r2SCAN+U+rVV10 shifted to the HSE06 gap predicts that Ti2I3Cl (Pmn21) has a calculated E$_{onset}$ − E$_{g}$ of 0.14 eV, an absorption threshold for vertical transitions at α = 10 μm⁻¹ of 4.45 eV, an α at 589 nm (direct transitions only) of 0.00 per μm and an ideal PCE at 0.5 μm absorber thickness (direct transitions only) of 8.2 %.